At the PBEsol on HSE06 geometries level, Pt on Hf's site in HfZrO4 [Pc] (polar orthorhombic phase, Hf and Zr in alternate (001) planes, charge -1, spin 1/2, about C1 symmetry, nucleus: Pt with 5 O at 2.02 to 2.20 Å, part of the defect and with the most spin) (remark: transition-metal guests' couplings missed their lab check; much of the isotropic part may be the PAW potential's error; the orbital term is left out, and may be large) shows an isotropic ¹⁹⁵Pt hyperfine coupling a of 1809 MHz.
According to r²SCAN, the F-43m SiGe host with zinc incorporated at 1.56% of the silicon lattice positions (3.7×10²⁰ cm⁻³) (ordered alloy, periodic array of neutral dopants, at the undoped r2SCAN lattice, no spin-orbit coupling) (remark: not checked against measurements) has a Fermi level below the valence band edge (undoped host with as many holes in jellium) of 0.295 eV.
At the HSE level, Sn on C's site next to a vacancy of C in C [Fd-3m] (in its lowest form at each charge) shows a transition level above valence band (-1/-2) of 3.13 eV, a pressure coefficient of the transition level's height above the valence band (-1/-2) of 4 meV/GPa and a pressure coefficient of the transition level's depth below the conduction band (-1/-2) of 1 meV/GPa.
At the HSE06 on r2SCAN geometries level, a Zn atom (neighbours O at 1.90, 1.92 and 1.95 Å; H at 1.74 Å; nearest metal In at 2.84 Å; 1.74 Å from the defect) at interstitial H (charge -1; as H on metal; nearest metals Zn at 1.7 Å, In at 2.2 Å, In at 2.4 Å, Zn at 3.1 Å and In at 3.1 Å) in amorphous In-Zn oxide (In:Zn = 5:1) (remark: such values missed their lab check; a learned potential made the glass; usually not the lowest form at this charge; includes a lasting rearrangement of the glass; the sign means little, as η is near 1) shows a quadrupole coupling C_Q of ⁶⁷Zn of -20.3 MHz and a field-gradient asymmetry η of 0.90.